Calculated properties

gaseous SrCl⁺, singlet, cation of: strontium monochloride by ωB97X-D3(BJ) => Sr–Cl separation 2.454 angstrom
gaseous SrCl2⁺, doublet, cation of: strontium dichloride by ωB97X-D3(BJ) => r(Sr-Cl) (center to ligand) 2.628 angstrom, Cl–Sr–Cl angle 60 °